## Cd$_{2}$Zn$_{4}$S$_{3}$Te$_{2}$Se (Cm)
r2SCAN results
average distance between Te and its 4 nearest neighbours: 2.668 angstrom
average distance between Se and its 4 nearest neighbours: 2.565 angstrom

## Ge2BiSbTe4Se (Cm)
PBEsol results
average distance between Te and its 4 nearest neighbours: 2.986 angstrom
average distance between Se and its 4 nearest neighbours: 2.854 angstrom

## Cd5HgS3Te3 (Pm)
PBE results
average distance between Te and its 4 nearest neighbours: 2.842 angstrom

## TiSn3S4Te2Se2 (C2/m)
r2SCAN results
average distance between Te and its 4 nearest neighbours: 3.047 angstrom
average distance between Se and its 4 nearest neighbours: 2.885 angstrom

## Cd$_{3}$TeSe$_{2}$ (Cm)
PBEsol results
average distance between Te and its 4 nearest neighbours: 2.781 angstrom

## Ag$_{3}$NbTe$_{2}$S$_{2}$ (Cmm2)
PBEsol results
average distance between Te and its 4 nearest neighbours: 2.720 angstrom

## Ge$_{2}$BiSbTe$_{5}$ (Cm)
PBEsol results
average distance between Te and its 4 nearest neighbours: 3.000 angstrom